DFT results

WMoC (space group Pca2₁, #29), (100) facet, t_film = 9.0 Å; r²SCAN; DOS near EF (about ±0.2 eV): 0.538 states/eV per atom
Ta2RuPt (space group I4/mmm), (100) surface, 8.1 Å film; HSE; DOS near EF (about ±0.2 eV): 0.726 states/eV per atom
IrRhAl₄, (010) slab, slab thickness of about 7 Å, surface indexed in the ordered cell; HISS; DOS near EF (about ±0.2 eV): 0.289 states/eV per atom
Hf₃Zr₂CN₄ (space group I4mm, #107), (110) facet, t_film = 9.1 Å; HISS; DOS near EF (about ±0.2 eV): 0.224 states/eV per atom
LaPdPb (space group P-62m), (10-10) surface, 6.7 Å film; GGA-PBEsol; DOS near EF (about ±0.2 eV): 0.871 states/eV per atom
LaCuIn₂ (space group Cmcm, #63), (110) facet, t_film = 8.3 Å; GGA-PBEsol; DOS near EF (about ±0.2 eV): 0.780 states/eV per atom
HfMoSi₄ (space group P4/mmm, #123), (110) facet, t_film = 4.5 Å; DFT-LDA; DOS near EF (about ±0.2 eV): 0.614 states/eV per atom
VGa₃ (space group I4/mmm, #139), (100) facet, t_film = 3.7 Å; r2SCAN+SOC; DOS near EF (about ±0.2 eV): 0.674 states/eV per atom; maximum site-projected spin moment: 2.402 Bohr magnetons; maximum absolute site-resolved orbital moment m_orb: 0.046 Bohr magnetons
V₄AgS₈ (space group I-4m2, #119), (001) facet, t_film = 14.4 Å; GGA-PBEsol; DOS near EF (about ±0.2 eV): 0.473 states/eV per atom; spin polarization near EF: 54.00 %; maximum site-projected spin moment: 1.224 Bohr magnetons
In₅P₄As (space group R-3m, #166), (11-20) facet, t_film = 3.9 Å; GGA-PBEsol; DOS near EF (about ±0.2 eV): 0.324 states/eV per atom
La₄CuZn (space group P4/mmm, #123), (110) facet, t_film = 10.5 Å; HSE12; DOS near EF (about ±0.2 eV): 0.759 states/eV per atom
CaY2O2 (space group I4/mmm), (100) surface, 7.8 Å film; DFT-LDA (remark: doubtful); DOS near EF (about ±0.2 eV): 0.725 states/eV per atom
PdNi (space group P3m1, #156); GGA-PBEsol; DOS near EF (about ±0.2 eV): 1.653 states/eV per atom; mean Fermi speed: 2.250 10⁵ m/s; spin polarization near EF: -68.97 %; polycrystalline shear modulus in the Voigt-Reuss-Hill approximation: 75.40 GPa; E_VRH: 201.9 GPa; elastic stiffness coefficient c11: 325.3 GPa
Rh₂Ni₃ (space group Immm, #71), (001) facet, t_film = 19.2 Å; r²SCAN; DOS near EF (about ±0.2 eV): 0.941 states/eV per atom; spin polarization near EF: -61.05 %; maximum site-projected spin moment: 1.145 Bohr magnetons
Ni₃GeSi (space group P-6m2, #187); HSE; DOS near EF (about ±0.2 eV): 0.313 states/eV per atom
Ti₂Co (space group I4/mmm, #139); HSE; DOS near EF (about ±0.2 eV): 0.537 states/eV per atom; spin polarization near EF: 5.34 %; maximum site-projected spin moment: 1.533 Bohr magnetons
Sc₄FeRh₃ (space group I4/mmm, #139); HSE; DOS near EF (about ±0.2 eV): 0.273 states/eV per atom
MgScZnIn (space group F-43m), (110) surface, 21.6 Å film; GGA-PBEsol (remark: doubtful); DOS near EF (about ±0.2 eV): 0.397 states/eV per atom
ScHf₂Rh₄Zn (space group R-3m, #166); r²SCAN; DOS near EF (about ±0.2 eV): 0.564 states/eV per atom
Ni₆Zn₂N (space group Fm-3m, #225), (111) facet, t_film = 4.2 Å; r²SCAN; DOS near EF (about ±0.2 eV): 0.889 states/eV per atom
LaPtAuSi₂ (space group P4/nmm, #129); HSE; DOS near EF (about ±0.2 eV): 0.251 states/eV per atom
Au4GaSnSb2 (space group I4/mmm); DFT-LDA (remark: doubtful); DOS near EF (about ±0.2 eV): 0.485 states/eV per atom
Co₃Ni (space group Pmmn, #59), (100) facet, t_film = 7.9 Å; rev-vdW-DF2; DOS near EF (about ±0.2 eV): 0.980 states/eV per atom; spin polarization near EF: -64.55 %; maximum site-projected spin moment: 1.710 Bohr magnetons
La₄Ir₂Rh (space group C2/m, #12), (001) facet, t_film = 12.6 Å; GGA-PBEsol; DOS near EF (about ±0.2 eV): 0.610 states/eV per atom
Au₄In₂Sb (space group R-3m, #166), (10-11) facet, t_film = 9.3 Å; HSE (remark: doubtful: the cells may differ in a second way, such as a distortion that only some of them made, so their differences needn't come from the stated change); DOS near EF (about ±0.2 eV): 0.339 states/eV per atom
Ag₄Zn₅ (space group I4/mmm, #139), (100) facet, t_film = 8.2 Å; r2SCAN+SOC; DOS near EF (about ±0.2 eV): 0.317 states/eV per atom
WGe₂ (space group I4/mmm, #139), (101) facet, t_film = 6.1 Å; r²SCAN; DOS near EF (about ±0.2 eV): 0.629 states/eV per atom
CuIn₆Sb₂ (space group P-62m, #189), (10-10) facet, t_film = 13.6 Å; GGA-PBEsol; DOS near EF (about ±0.2 eV): 0.474 states/eV per atom
In₃Se₂ (space group R-3m, #166), (10-11) facet, t_film = 3.5 Å; r²SCAN; DOS near EF (about ±0.2 eV): 0.445 states/eV per atom
Y4CN (space group Imma), (110) surface, 5.0 Å film; DFT-LDA; DOS near EF (about ±0.2 eV): 0.859 states/eV per atom
HfZrCoSi2 (space group C2/m); HSE; DOS near EF (about ±0.2 eV): 0.463 states/eV per atom
Sc2TeS (space group R3m), (11-20) surface, 5.6 Å film; WC; DOS near EF (about ±0.2 eV): 0.725 states/eV per atom